Computed values

[DFT-HSE06] Mn3N2, (101) film, about 11 Å thick, with Cd for the outermost Mn (remark: doubtful): work function = 3.93 eV
[r2SCAN+SOC] strontium copper gallium nitride SrCuGaN [P4/nmm, tetragonal], (100) slab, thickness t = 11.2 Å: work function = 2.70 eV
[BEEF-vdW] Ta-Rh-Al compound TaRh2Al [P4/mmm, tetragonal], (110) slab, thickness t = 6.1 Å: work function = 4.80 eV
[HLE17] strontium rhodium nickel antimonide SrRhNiSb2 [P4/nmm, tetragonal], (100) slab, thickness t = 6.7 Å: work function = 4.41 eV
[DFT-HSE06] Ti-Fe-Ir compound Ti3FeIr2 [P4/mmm, tetragonal], (110) slab, thickness t = 10.3 Å: work function = 4.59 eV
[DFT-r2SCAN] nickel bismuth selenide NiBiSe, slab model of the (001) surface, approximately 9 Å thick, with In on the outermost Bi sites: work function = 4.24 eV
[r2SCAN+SOC] Ba-Au-Sn compound BaAu2Sn [R-3m, rhombohedral], (11-20) slab, thickness t = 11.9 Å: work function = 3.80 eV
[DFT (LDA)] Ca4ZnAl [P4/mmm], (110) surface, 13.0 Å film: work function = 3.19 eV
[DFT-r2SCAN] barium gold germanide BaAuGe [P-6m2, hexagonal], (11-20) slab, thickness t = 8.9 Å: work function = 3.09 eV
[DFT-HSE06] indium nickel germanide InNiGe [F-43m, cubic], (110) slab, thickness t = 6.3 Å: work function = 4.40 eV
[SCAN+rVV10] SrMgPd, (100) film, about 8 Å thick, with Au for the outermost Pd: work function = 3.75 eV
[mBEEF] palladium zirconium antimonide PdZrSb2, slab model of the (100) surface, approximately 8 Å thick, indexed in the ordered unit cell, with As on the outermost Sb sites: work function = 4.53 eV
[DFT-r2SCAN] Sc3SbSe2 [C2/c], (010) surface, 17.6 Å film: work function = 3.70 eV
[r2SCAN+rVV10] ZrTe [P4/nmm], sheet, 2 layers: work function = 3.67 eV
[HSE12] Fe-Pt-Pd-Ni compound Fe2Pt2PdNi [Cm, monoclinic], (010) slab, thickness t = 5.7 Å: work function = 4.58 eV
[r2SCAN+rVV10] delta′-Ti2N, (101) slab, thickness t = 3.7 Å: work function = 2.99 eV
[BEEF-vdW] titanium platinum nickel silicide Ti3Pt2NiSi3 [Imm2, orthorhombic], (100) slab, thickness t = 8.1 Å: work function = 4.30 eV
[DFT-r2SCAN] tantalum gallium nitride Ta4Ga2N [Pbam, orthorhombic], (100) slab, thickness t = 10.8 Å: work function = 4.40 eV
[DFT-HSE06] Sc-Ru-Co compound Sc6Ru5Co [Immm, orthorhombic], (001) slab, thickness t = 6.7 Å: work function = 4.28 eV
[DFT-r2SCAN] Y-Pt-Ga compound YPt2Ga, slab model of the (10-10) surface, thickness: approx. 11 Å, indexing: ordered cell: work function = 3.66 eV
[r2SCAN+SOC] Rh5Al [P4/mmm], (110) surface, 7.7 Å film: work function = 5.03 eV
[HSE12+SOC] osmium telluride OsTe2, slab model of the (010) surface, approximately 13 Å thick, with S on the outermost Te sites (remark: doubtful: this k-mesh is coarse for a metal): work function = 4.80 eV
[DFT-PBEsol] barium nickel gold phosphide BaNiAuP [P4/nmm, tetragonal], (101) slab, thickness t = 7.3 Å: work function = 3.75 eV
[BLYP] titanium manganese antimonide TiMnSb [P4/nmm, tetragonal], (100) slab, thickness t = 4.1 Å: work function = 3.40 eV